Simulation summary

| Formula | Symmetry | Case | Theory | Density of states within about 0.2 eV of the Fermi level [states/eV per atom] |
|---|---|---|---|---|
| IrLa3 | Pnma | (100) facet, 3.7 Å film | DFT-r2SCAN | 1.538 |
| Al2Zn3Mg2 | C2/m | (100) facet, 9.1 Å film | HSE12 | 0.206 |
| ordered Zr0.5Ti0.5Ge0.5Si1.5 | C2 | (100) facet, 4.3 Å film | DFT-r2SCAN | 0.402 |
| In2Ag2Au3 | C2/m | (100) facet, 9.2 Å film | DFT (LDA) | 0.304 |